DFT results

- orthorhombic LuNiAl₂ (space group Cmcm, No. 63), crystal structure from r2SCAN, cell edges a, c, b in order of increasing length: HSE06 + Boltzmann transport with a constant relaxation time (remark: the same calculation in r2SCAN missed its lab check on Hall coefficients for a constant mean free path; a component's sign depends on the scattering that is assumed; so anisotropic that a polycrystal's value can lie far from the mean) ordinary Hall coefficient R_0 at 295 K in a weak field parallel to a (negative for electron-like carriers) -0.311 ×10⁻¹⁰ m³/C, ordinary R_H (B ∥ b, B → 0, 295 K) 2.32 ×10⁻¹⁰ m³/C, ordinary weak-field Hall coefficient at 295 K with the field along the c axis (negative for electron-like carriers) 3.04 ×10⁻¹⁰ m³/C, low-field ordinary Hall constant at 295 K, averaged over field directions (positive if hole-like) 1.68 ×10⁻¹⁰ m³/C
- hexagonal La₇Rh₃ (space group P6₃mc, No. 186), r2SCAN lattice parameters and atomic positions: HSE06 + Boltzmann transport with a constant mean free path (remark: the same calculation in r2SCAN missed its lab check) ordinary Hall coefficient R_0 at 295 K in a weak field parallel to a (negative for electron-like carriers) 2.68 ×10⁻¹⁰ m³/C, ordinary weak-field Hall coefficient at 295 K with the field along the c axis (negative for electron-like carriers) 12.1 ×10⁻¹⁰ m³/C, low-field ordinary Hall constant at 295 K, averaged over field directions (positive if hole-like) 5.82 ×10⁻¹⁰ m³/C
- Zr3Cu4Si2 (space group P-62m), r2SCAN structure: PBEsol + Boltzmann transport with a constant relaxation time (remark: the same calculation in r2SCAN missed its lab check on Hall coefficients for a constant mean free path; a component's sign depends on the scattering that is assumed) ordinary Hall coefficient R_0 at 295 K in a weak field parallel to a (negative for electron-like carriers) -3.31 ×10⁻¹⁰ m³/C, ordinary weak-field Hall coefficient at 295 K with the field along the c axis (negative for electron-like carriers) 1.72 ×10⁻¹⁰ m³/C, low-field ordinary Hall constant at 295 K, averaged over field directions (positive if hole-like) -1.63 ×10⁻¹⁰ m³/C
- cubic CsTe₂O₆ (space group Fd3̄m, No. 227), r2SCAN lattice parameters and atomic positions: HSE06 + Boltzmann transport with a constant relaxation time (remark: the same calculation in r2SCAN missed its lab check on Hall coefficients for a constant mean free path; its Fermi surface is small, so slight doping could change this greatly; the mean Hall coefficient's sign depends on the scattering that is assumed) ordinary Hall coefficient for ω_cτ ≪ 1 at 295 K (R_H < 0 for electrons) -10.8 ×10⁻¹⁰ m³/C
- monoclinic BaIr₂Si₂ (space group P2₁/c, No. 14), relaxed using the r2SCAN functional, b the shortest axis and a the longest: PBEsol + Boltzmann transport with a constant relaxation time (remark: the same calculation in r2SCAN missed its lab check on Hall coefficients for a constant mean free path; so anisotropic that a polycrystal's value can lie far from the mean) low-field ordinary Hall constant at 295 K, averaged over field directions (positive if hole-like) 1.63 ×10⁻¹⁰ m³/C
- orthorhombic LaMgRh (space group Pnma, No. 62), relaxed using the r2SCAN functional, b the shortest axis and c the longest: PBEsol + Boltzmann transport with a constant mean free path (remark: the same calculation in r2SCAN missed its lab check; so anisotropic that a polycrystal's value can lie far from the mean) ordinary Hall coefficient R_0 at 295 K in a weak field parallel to a (negative for electron-like carriers) -5.01 ×10⁻¹⁰ m³/C, ordinary R_H (B ∥ b, B → 0, 295 K) -5.84 ×10⁻¹⁰ m³/C, ordinary weak-field Hall coefficient at 295 K with the field along the c axis (negative for electron-like carriers) 0.172 ×10⁻¹⁰ m³/C, low-field ordinary Hall constant at 295 K, averaged over field directions (positive if hole-like) -3.56 ×10⁻¹⁰ m³/C
- tetragonal BaRh₂B₂ (space group I4/mmm, No. 139), r2SCAN lattice parameters and atomic positions: HSE06 + Boltzmann transport with a constant mean free path (remark: the same calculation in r2SCAN missed its lab check; the mean Hall coefficient's sign depends on the scattering that is assumed) ordinary Hall coefficient R_0 at 295 K in a weak field parallel to a (negative for electron-like carriers) -6.78 ×10⁻¹⁰ m³/C, ordinary weak-field Hall coefficient at 295 K with the field along the c axis (negative for electron-like carriers) 22.0 ×10⁻¹⁰ m³/C, low-field ordinary Hall constant at 295 K, averaged over field directions (positive if hole-like) 2.83 ×10⁻¹⁰ m³/C
- orthorhombic HfVP (space group Pnma, No. 62), relaxed using the r2SCAN functional, b the shortest axis and c the longest: HSE06 + Boltzmann transport with a constant relaxation time (remark: the same calculation in r2SCAN missed its lab check on Hall coefficients for a constant mean free path; a component's sign depends on the scattering that is assumed) ordinary Hall coefficient R_0 at 295 K in a weak field parallel to a (negative for electron-like carriers) 0.945 ×10⁻¹⁰ m³/C, ordinary R_H (B ∥ b, B → 0, 295 K) -6.55 ×10⁻¹⁰ m³/C, ordinary weak-field Hall coefficient at 295 K with the field along the c axis (negative for electron-like carriers) -6.37 ×10⁻¹⁰ m³/C, low-field ordinary Hall constant at 295 K, averaged over field directions (positive if hole-like) -3.99 ×10⁻¹⁰ m³/C
- cubic Li₂PtSb (space group F4̄3m, No. 216), r2SCAN lattice parameters and atomic positions: PBEsol + Boltzmann transport with a constant mean free path (remark: the same calculation in r2SCAN missed its lab check) ordinary Hall coefficient for ω_cτ ≪ 1 at 295 K (R_H < 0 for electrons) 2.45 ×10⁻¹⁰ m³/C
- tetragonal LiGe (space group I4₁/a, No. 88), r2SCAN lattice parameters and atomic positions: r2SCAN + SOC + Boltzmann transport with a constant relaxation time (remark: the same calculation in r2SCAN missed its lab check on Hall coefficients for a constant mean free path; its Fermi surface is small, so slight doping could change this greatly; a component's sign depends on the scattering that is assumed) ordinary Hall coefficient R_0 at 295 K in a weak field parallel to a (negative for electron-like carriers) -53.6 ×10⁻¹⁰ m³/C, ordinary weak-field Hall coefficient at 295 K with the field along the c axis (negative for electron-like carriers) 20.6 ×10⁻¹⁰ m³/C, low-field ordinary Hall constant at 295 K, averaged over field directions (positive if hole-like) -28.9 ×10⁻¹⁰ m³/C
- D022 VNi₃, r2SCAN lattice parameters and atomic positions: PBEsol + Boltzmann transport with a constant mean free path (remark: the same calculation in r2SCAN missed its lab check; a component's sign depends on the scattering that is assumed) ordinary Hall coefficient R_0 at 295 K in a weak field parallel to a (negative for electron-like carriers) 0.802 ×10⁻¹⁰ m³/C, ordinary weak-field Hall coefficient at 295 K with the field along the c axis (negative for electron-like carriers) -0.346 ×10⁻¹⁰ m³/C, low-field ordinary Hall constant at 295 K, averaged over field directions (positive if hole-like) 0.420 ×10⁻¹⁰ m³/C
- monoclinic LaNiGa (space group P2₁/c, No. 14), r2SCAN-optimized geometry with lattice parameters a < b < c: r2SCAN + Boltzmann transport with a constant mean free path (remark: this method missed its lab check; the bands' parts of the mean Hall coefficient nearly cancel, so unequal scattering could change even its sign) low-field ordinary Hall constant at 295 K, averaged over field directions (positive if hole-like) 0.609 ×10⁻¹⁰ m³/C
- hexagonal BaAg₅ (space group P6/mmm, No. 191), r2SCAN lattice parameters and atomic positions: LAK + Boltzmann transport with a constant mean free path (remark: the same calculation in r2SCAN missed its lab check; a component's sign depends on the scattering that is assumed; so anisotropic that a polycrystal's value can lie far from the mean) ordinary Hall coefficient R_0 at 295 K in a weak field parallel to a (negative for electron-like carriers) -1.24 ×10⁻¹⁰ m³/C, ordinary weak-field Hall coefficient at 295 K with the field along the c axis (negative for electron-like carriers) -7.40 ×10⁻¹⁰ m³/C, low-field ordinary Hall constant at 295 K, averaged over field directions (positive if hole-like) -3.29 ×10⁻¹⁰ m³/C
- orthorhombic La₃Ni₃Zn (space group Cmcm, No. 63), r2SCAN-optimized geometry with lattice parameters a < b < c: r2SCAN + SOC + Boltzmann transport with a constant relaxation time (remark: the same calculation in r2SCAN missed its lab check on Hall coefficients for a constant mean free path; a component's sign depends on the scattering that is assumed) ordinary Hall coefficient R_0 at 295 K in a weak field parallel to a (negative for electron-like carriers) -5.12 ×10⁻¹⁰ m³/C, ordinary R_H (B ∥ b, B → 0, 295 K) -0.705 ×10⁻¹⁰ m³/C, ordinary weak-field Hall coefficient at 295 K with the field along the c axis (negative for electron-like carriers) -2.68 ×10⁻¹⁰ m³/C, low-field ordinary Hall constant at 295 K, averaged over field directions (positive if hole-like) -2.83 ×10⁻¹⁰ m³/C
- theta-TaN (space group P-6m2): RPBE + Boltzmann transport with electron-phonon scattering (remark: the same calculation in r2SCAN missed its lab check on Hall coefficients for a constant mean free path) ordinary Hall coefficient R_0 at 295 K in a weak field parallel to a (negative for electron-like carriers) 401 ×10⁻¹⁰ m³/C, ordinary weak-field Hall coefficient at 295 K with the field along the c axis (negative for electron-like carriers) 355 ×10⁻¹⁰ m³/C, low-field ordinary Hall constant at 295 K, averaged over field directions (positive if hole-like) 386 ×10⁻¹⁰ m³/C, phonon-limited μ_H at 295 K (from directional averages) 1200 cm²/Vs
- hexagonal Hf₆CoBi₂ (space group P6̄2m, No. 189), r2SCAN lattice parameters and atomic positions: LAK + Boltzmann transport with a constant mean free path (remark: the same calculation in r2SCAN missed its lab check; so anisotropic that a polycrystal's value can lie far from the mean) ordinary Hall coefficient R_0 at 295 K in a weak field parallel to a (negative for electron-like carriers) -2.18 ×10⁻¹⁰ m³/C, ordinary weak-field Hall coefficient at 295 K with the field along the c axis (negative for electron-like carriers) 46.3 ×10⁻¹⁰ m³/C, low-field ordinary Hall constant at 295 K, averaged over field directions (positive if hole-like) 14.0 ×10⁻¹⁰ m³/C
- WTe2 (space group Pmn21), r2SCAN structure, axes a < b < c: HSE06 + Boltzmann transport with a constant relaxation time (remark: the same calculation in r2SCAN missed its lab check on Hall coefficients for a constant mean free path; without dispersion, so weakly bound layers or chains may lie too far apart; its Fermi surface is small, so slight doping could change this greatly; this method found a gap on its coarse mesh, which may be false; so anisotropic that a polycrystal's value can lie far from the mean) ordinary Hall coefficient R_0 at 295 K in a weak field parallel to a (negative for electron-like carriers) -215 ×10⁻¹⁰ m³/C, ordinary R_H (B ∥ b, B → 0, 295 K) -186 ×10⁻¹⁰ m³/C, ordinary weak-field Hall coefficient at 295 K with the field along the c axis (negative for electron-like carriers) -85.5 ×10⁻¹⁰ m³/C, low-field ordinary Hall constant at 295 K, averaged over field directions (positive if hole-like) -162 ×10⁻¹⁰ m³/C
- hexagonal Pd₂As, r2SCAN lattice parameters and atomic positions: PBEsol + Boltzmann transport with a constant relaxation time (remark: the same calculation in r2SCAN missed its lab check on Hall coefficients for a constant mean free path) ordinary Hall coefficient R_0 at 295 K in a weak field parallel to a (negative for electron-like carriers) 0.258 ×10⁻¹⁰ m³/C, ordinary weak-field Hall coefficient at 295 K with the field along the c axis (negative for electron-like carriers) 1.11 ×10⁻¹⁰ m³/C, low-field ordinary Hall constant at 295 K, averaged over field directions (positive if hole-like) 0.543 ×10⁻¹⁰ m³/C
- tetragonal YIrSi₃ (space group I4mm, No. 107), r2SCAN lattice parameters and atomic positions: PBEsol + Boltzmann transport with a constant mean free path (remark: the same calculation in r2SCAN missed its lab check) ordinary Hall coefficient R_0 at 295 K in a weak field parallel to a (negative for electron-like carriers) -0.120 ×10⁻¹⁰ m³/C, ordinary weak-field Hall coefficient at 295 K with the field along the c axis (negative for electron-like carriers) 2.68 ×10⁻¹⁰ m³/C, low-field ordinary Hall constant at 295 K, averaged over field directions (positive if hole-like) 0.812 ×10⁻¹⁰ m³/C
- C15 CaPt₂ (space group Fd3̄m, No. 227), r2SCAN lattice parameters and atomic positions: PBEsol + Boltzmann transport with a constant mean free path (remark: the same calculation in r2SCAN missed its lab check; the mean Hall coefficient's sign depends on the scattering that is assumed) ordinary Hall coefficient for ω_cτ ≪ 1 at 295 K (R_H < 0 for electrons) -0.566 ×10⁻¹⁰ m³/C
- tetragonal BaMg₂Pb₂ (space group P4/nmm, No. 129), r2SCAN lattice parameters and atomic positions: PBEsol + Boltzmann transport with a constant relaxation time (remark: the same calculation in r2SCAN missed its lab check on Hall coefficients for a constant mean free path; the mean Hall coefficient's sign depends on the scattering that is assumed; so anisotropic that a polycrystal's value can lie far from the mean) ordinary Hall coefficient R_0 at 295 K in a weak field parallel to a (negative for electron-like carriers) -5.08 ×10⁻¹⁰ m³/C, ordinary weak-field Hall coefficient at 295 K with the field along the c axis (negative for electron-like carriers) 0.802 ×10⁻¹⁰ m³/C, low-field ordinary Hall constant at 295 K, averaged over field directions (positive if hole-like) -3.12 ×10⁻¹⁰ m³/C
- cubic Pt₃Bi₂S₂ (space group I2₁3, No. 199), r2SCAN lattice parameters and atomic positions: PBEsol + Boltzmann transport with a constant relaxation time (remark: the same calculation in r2SCAN missed its lab check on Hall coefficients for a constant mean free path) ordinary Hall coefficient for ω_cτ ≪ 1 at 295 K (R_H < 0 for electrons) 12.2 ×10⁻¹⁰ m³/C
- Mo3Sb7 (space group Im-3m), r2SCAN structure: HSE06 + Boltzmann transport with a constant relaxation time (remark: the same calculation in r2SCAN missed its lab check on Hall coefficients for a constant mean free path) ordinary Hall coefficient for ω_cτ ≪ 1 at 295 K (R_H < 0 for electrons) -1.41 ×10⁻¹⁰ m³/C
- hexagonal LaTiGe₃ (space group P6₃/mmc, No. 194), r2SCAN lattice parameters and atomic positions: LAK + Boltzmann transport with a constant mean free path (remark: the same calculation in r2SCAN missed its lab check; a component's sign depends on the scattering that is assumed) ordinary Hall coefficient R_0 at 295 K in a weak field parallel to a (negative for electron-like carriers) -3.38 ×10⁻¹⁰ m³/C, ordinary weak-field Hall coefficient at 295 K with the field along the c axis (negative for electron-like carriers) -8.31 ×10⁻¹⁰ m³/C, low-field ordinary Hall constant at 295 K, averaged over field directions (positive if hole-like) -5.02 ×10⁻¹⁰ m³/C
- orthorhombic Ba₃Al₂Sn₂ (space group Immm, No. 71), r2SCAN-optimized geometry with lattice parameters a < b < c: r2SCAN + SOC + Boltzmann transport with a constant relaxation time (remark: the same calculation in r2SCAN missed its lab check on Hall coefficients for a constant mean free path; the mean Hall coefficient's sign depends on the scattering that is assumed; so anisotropic that a polycrystal's value can lie far from the mean) ordinary Hall coefficient R_0 at 295 K in a weak field parallel to a (negative for electron-like carriers) 26.5 ×10⁻¹⁰ m³/C, ordinary R_H (B ∥ b, B → 0, 295 K) -13.1 ×10⁻¹⁰ m³/C, ordinary weak-field Hall coefficient at 295 K with the field along the c axis (negative for electron-like carriers) 6.57 ×10⁻¹⁰ m³/C, low-field ordinary Hall constant at 295 K, averaged over field directions (positive if hole-like) 6.66 ×10⁻¹⁰ m³/C
- Y3Ge4 (space group Cmcm), r2SCAN structure, axes a < b < c: PBEsol + Boltzmann transport with a constant mean free path (remark: the same calculation in r2SCAN missed its lab check) ordinary Hall coefficient R_0 at 295 K in a weak field parallel to a (negative for electron-like carriers) 1.36 ×10⁻¹⁰ m³/C, ordinary R_H (B ∥ b, B → 0, 295 K) 11.1 ×10⁻¹⁰ m³/C, ordinary weak-field Hall coefficient at 295 K with the field along the c axis (negative for electron-like carriers) 6.24 ×10⁻¹⁰ m³/C, low-field ordinary Hall constant at 295 K, averaged over field directions (positive if hole-like) 6.24 ×10⁻¹⁰ m³/C
- LaRuSi2 (space group P21/m), r2SCAN structure, axes b < a < c: r2SCAN + Boltzmann transport with a constant mean free path (remark: this method missed its lab check; a component's sign depends on the scattering that is assumed) low-field ordinary Hall constant at 295 K, averaged over field directions (positive if hole-like) 1.85 ×10⁻¹⁰ m³/C
- tetragonal LuNi₂B₂C (lutetium nickel borocarbide) (space group I4/mmm, No. 139), r2SCAN lattice parameters and atomic positions: r2SCAN + SOC + Boltzmann transport with a constant relaxation time (remark: the same calculation in r2SCAN missed its lab check on Hall coefficients for a constant mean free path) ordinary Hall coefficient R_0 at 295 K in a weak field parallel to a (negative for electron-like carriers) -1.49 ×10⁻¹⁰ m³/C, ordinary weak-field Hall coefficient at 295 K with the field along the c axis (negative for electron-like carriers) -1.68 ×10⁻¹⁰ m³/C, low-field ordinary Hall constant at 295 K, averaged over field directions (positive if hole-like) -1.55 ×10⁻¹⁰ m³/C
- C15 LuRh₂, r2SCAN lattice parameters and atomic positions: HSE06 + Boltzmann transport with a constant mean free path (remark: the same calculation in r2SCAN missed its lab check) ordinary Hall coefficient for ω_cτ ≪ 1 at 295 K (R_H < 0 for electrons) 1.12 ×10⁻¹⁰ m³/C
- tetragonal HfCo₂Si₂ (space group I4/mmm, No. 139): r2SCAN + Boltzmann transport with electron-phonon scattering (remark: this method missed its lab check on Hall coefficients for a constant mean free path) ordinary Hall coefficient R_0 at 295 K in a weak field parallel to a (negative for electron-like carriers) 1.78 ×10⁻¹⁰ m³/C, ordinary weak-field Hall coefficient at 295 K with the field along the c axis (negative for electron-like carriers) 2.34 ×10⁻¹⁰ m³/C, low-field ordinary Hall constant at 295 K, averaged over field directions (positive if hole-like) 1.97 ×10⁻¹⁰ m³/C, phonon-limited μ_H at 295 K (from directional averages) 16 cm²/Vs
- Zr2SbP (space group P63/mmc), r2SCAN structure: PBEsol + Boltzmann transport with a constant relaxation time (remark: the same calculation in r2SCAN missed its lab check on Hall coefficients for a constant mean free path) ordinary Hall coefficient R_0 at 295 K in a weak field parallel to a (negative for electron-like carriers) -8.45 ×10⁻¹⁰ m³/C, ordinary weak-field Hall coefficient at 295 K with the field along the c axis (negative for electron-like carriers) -7.63 ×10⁻¹⁰ m³/C, low-field ordinary Hall constant at 295 K, averaged over field directions (positive if hole-like) -8.18 ×10⁻¹⁰ m³/C
- orthorhombic LuSn₂ (space group Cmcm, No. 63), crystal structure from r2SCAN, cell edges c, a, b in order of increasing length: r2SCAN + Boltzmann transport with a constant relaxation time (remark: this method missed its lab check on Hall coefficients for a constant mean free path; the mean Hall coefficient's sign depends on the scattering that is assumed) ordinary Hall coefficient R_0 at 295 K in a weak field parallel to a (negative for electron-like carriers) -0.919 ×10⁻¹⁰ m³/C, ordinary R_H (B ∥ b, B → 0, 295 K) -1.12 ×10⁻¹⁰ m³/C, ordinary weak-field Hall coefficient at 295 K with the field along the c axis (negative for electron-like carriers) -1.62 ×10⁻¹⁰ m³/C, low-field ordinary Hall constant at 295 K, averaged over field directions (positive if hole-like) -1.22 ×10⁻¹⁰ m³/C